Simulation summary

According to CCSD(T) with measured sublimation enthalpies and rev-vdW-DF2's formation energy of the solid, the reaction 2 Ni(dmap)2(g) + 2 SiCl4(g) → Ni2Si(s) + 2 CH3N(CH3)CH2C(CH3)O(g) + 2 CH3NCH2(g) + SiCl2(g) + 3 C2H2(g) + 6 HCl(g) + 2 H2O(g) (dmap: 1-dimethylamino-2-propoxide) has a reaction enthalpy at 298 K of 14.74 eV. According to rev-vdW-DF2//r2SCAN+rVV10, the ligand transfer F* + Si(CH3)4 → CH3* + SiF(CH3)3, which hands CH3 to a top Al atom (originally bonded to 2 O and 2 F) on amorphous Al2O3 surface with an F coverage of 7.2 nm⁻² (periodic surface cell, 1.11 nm² in area) (remark: not checked against measurements; one patch of a glass that a learned potential made; the surface is metastable, as it has a lower form) has an adsorption energy before reaction (negative if bound) of -0.40 eV, a reaction energy (from the separated reactants to the adsorbed products, before desorption) of -0.08 eV and a reaction energy (from the separated reactants to the separated products, in the surface's lowest form found) of 0.20 eV. At the CCSD(T)//ωB97X-D3(BJ) level, the reaction Nb(NH2)4(g) + e⁻ → Nb(NH2)3⁻(g) + NH2(g) (remark: not checked against measurements; a ground state's spin is unsure) shows a thermochemical threshold energy at 0 K of 3.75 eV. According to HSE06 ΔSCF on r2SCAN+rVV10 geometries, a Si atom (in Cl5Si2; bonded to 2 Cl and Si, and to O of the surface) of the adsorbed product of the step O-H* + Si2Cl6 → O-Si(SiCl3)Cl2* + HCl (SiCl3 = trichlorosilyl) on amorphous InGaZnO4 surface with OH at an areal density of 6.9 nm⁻² (adsorption density 0.86 nm⁻²) (remark: not checked against measurements; one small patch, and a learned potential made the glass; the surface is metastable, as it has a lower form; the product may have lower forms) has a core-level Si 2p3/2 binding-energy shift (relative to Si bonded to 3 Cl and Si in gaseous Si2Cl6) of -1.73 eV. According to PBEsol ΔSCF on r2SCAN+rVV10 geometries, an O atom (bonded to C and Si, and to Hf of the surface; one of 2 alike) of intact adsorbed Si(OEt)4 on amorphous HfO2 surface with OH at an areal density of 6.7 nm⁻² (adsorption density 0.84 nm⁻²) (remark: its lab check passed, but had no case like this; one small patch, and a learned potential made the glass; a bond of the surface opens) has a core-level O 1s binding energy (from the vacuum level of the adsorbate-free surface, calibrated to one measured line) of 537.29 eV and a core-level O 1s binding-energy shift (relative to the substrate's own line) of 2.78 eV. At the r²SCAN level, interstitial H near the interface of HfO2 on In-terminated InP(001) (0.1 Å into the amorphous HfO2 from interface 2, the lower cation-terminated (001) face of InP against HfO2, bonded to 1 O at charge +1, bonded to 1 O at charge -1) (remark: one site in one model; shallow levels aren't counted) shows a stable charge across the gap of InP of 1 e. At the rev-vdW-DF2 level, the band of the rock of SiH3 bonded to Ge (2 modes per cell) at the reacting site after the step SiH3Cl(g) → SiH3* + Cl* (at neighbouring atoms of two dimers in one row (bare Ge and bare Ge)) on otherwise H-terminated Si(001)-2×1 (computational cell 2.4 nm² in area) (remark: the product may have lower forms) shows a harmonic wavenumber (intensity-weighted mean) of 492 cm-1. According to PBE0-D3(BJ) on r2SCAN+rVV10 geometries, one triplet O2 molecule in Si36N22C28H54 model of a-SiCN:H at 39 at% H (one amorphous cell, at the diffusion path's bottleneck, nearest atom 2.04 Å from its center in the gas-free matrix, minimum penetrant–matrix distance O–H 2.20 Å) (remark: not checked against measurements; the glass is a bond-switching model; the search can miss sites where the gas takes an electron or reacts) has a barrier to permeation (highest point of the easiest path through the glass, relative to the free gas) of 0.32 eV and a barrier to diffusion (highest point of the easiest path through the glass, relative to the lowest site) of 0.44 eV.